Computed values

AcTb3S6 in P2_1/m | r2SCAN+rVV10 shifted to the HSE06 gap | refractive index along the a axis at 589 nm: 2.59 | n(589 nm, E ⊥ ab): 2.62 | RI at 589 nm (along b): 2.62
Ta2Y4Ge3C3 in C2/c | r2SCAN | average Y Bader charge: 1.68 e | average Ta Bader charge: 1.52 e | average Ge Bader charge: -1.15 e | average C Bader charge: -2.10 e
Bi6Cr5Se16 in P-1 | r2SCAN | Fermi-level DOS including spin-orbit effects: 0.17 per eV per atom
WRbCs2F6 in Fm-3m | r2SCAN+U | energy above the convex hull: 0.0 meV/atom | mass density: 5.13 g/cc
PrScO3 in Pnma | r2SCAN | average Pr Bader charge: 2.19 e | average Sc Bader charge: 2.07 e | average O Bader charge: -1.42 e
Sn5Pt3Ba2 in Ibam | r2SCAN | Ba 5p orbital occupancy per atom: 6.0 | Ba 5p-band center vs. E_F (occupied states): -13.58 eV | Pt 5d orbital occupancy per atom: 9.1 | Pt 5d-band center vs. E_F (occupied states): -3.32 eV | Sn 5s orbital occupancy per atom: 1.5 | Sn 5s-band center vs. E_F (occupied states): -7.40 eV
PaCuTlSe4 in P2_1/m | r2SCAN+rVV10 | Bader volume averaged over Tl sites: 29.5 Å^3 | Bader volume averaged over Cu sites: 13.2 Å^3 | Bader volume averaged over Pa sites: 19.5 Å^3 | Bader volume averaged over Se sites: 27.7 Å^3
MnCaSi in P4/nmm | r2SCAN+rVV10 | calculated E_g: 0.09 eV